Simulation summary

crystal	space group	system	functional	average H binding energy [eV per atom]	(V_filled − V_empty)/V_empty for H insertion [%]	energy of the fully H-extracted structure relative to competing phases [meV atom⁻¹]	magnitude of the volume expansion relative to the H-free host [%]	avg. E_bind(H) [eV]
tetragonal Nb3SnH	P4_2/mmc	element: H	DFT (r2SCAN)	0.63	3.4	-69	3.4	0.63